DFT results

Task: estimate the r2SCAN molecular dynamics result for the recoil ejection of O from the surface of fluorinated bixbyite-phase In2O3 (111) surface with 3.4 bridging F per nm² (O atom 1.83 Å below the topmost atom, with 4 O-In bonds to the surface, 8.18 eV recoil along the outward surface normal, 1.78 nm² cell, 0 K, single trajectory).
Answer: force on oxygen directed back towards the surface at 62.97 fs 0.48 eV/Å and force on oxygen directed back towards the surface at 79.06 fs 0.19 eV/Å